At the r²SCAN level, RuSi7 [R-3] shows a cell volume per atom of 16 Å3/atom.
According to r²SCAN+rVV10, PtSbSe [P213] has a cell volume per atom of 21 Å3/atom.
At the r²SCAN level, Y4CON2 [R-3m] shows a cell volume per atom of 15 Å3/atom.
At the r²SCAN level, ZrSc3N3 [Cm] shows a cell volume per atom of 13 Å3/atom.
At the r²SCAN level, Ni2NbZr3 [Fd-3m] shows a cell volume per atom of 18 Å3/atom.
At the r²SCAN level, InNb4Ta2Sb [Pmmm] shows a cell volume per atom of 19 Å3/atom.
At the r²SCAN level, LaOSe [I41/acd] shows a cell volume per atom of 21 Å3/atom.
According to r²SCAN+rVV10, Au2Ag2SiSe4 [C2] has a cell volume per atom of 23 Å3/atom.
At the r²SCAN+rVV10 level, Pb2PoTe [P4/mmm] shows a cell volume per atom of 35 Å3/atom.
At the r²SCAN level, In2PS [P-6m2] shows a cell volume per atom of 22 Å3/atom.
At the r²SCAN+rVV10 level, defect chalcopyrite Ga2MgSe4 shows a cell volume per atom of 25 Å3/atom.
According to HSEsol, AgNiCoO4 [P21/m] has a cell volume per atom of 11 Å3/atom.